First-principles data

harmonic transition-state theory on r2SCAN+rVV10//rev-vdW-DF2 run on Mo(acac)3(ads) → Mo(CH3C(O)CC(CH3)O)(acac)2(ads) + H(ads) on O-precovered Mo(110) (9.1 O/nm²), 1.75 nm² cell, acac: acetylacetonate (remark: the same calculation in rev-vdW-DF2 missed its lab check on clean surfaces' barriers; the barrier may be too high, as the path starts above the reactants' lowest state; may be too fast, as any rise to the separated fragments isn't counted) finished: log10 of the forward rate constant in s⁻¹ (200 °C) = 4.6, log10 of the forward rate constant in s⁻¹ (300 °C) = 6.1, log10 of the forward rate constant in s⁻¹ (400 °C) = 7.2, log10 of the reaction probability per collision from the gas (300 °C, if the layer doesn't block it) = 0.0
harmonic transition-state theory on RPBE//rev-vdW-DF2 run on elementary step HCOOH* → CHOH* + O* on Rh(211) precovered with 1.7 cyclopentadienyl groups per nm², 1.78 nm² cell (remark: the barrier may be too high, as the path starts above the reactants' lowest state; the search may have missed a lower arrangement of the layer) finished: log10 of the forward rate constant in s⁻¹ (200 °C) = -3.1, log10 of the forward rate constant in s⁻¹ (300 °C) = -0.5, log10 of the forward rate constant in s⁻¹ (400 °C) = 1.4, log10 of the backward rate constant in s⁻¹ (300 °C, per site at unit coverages) = -2.6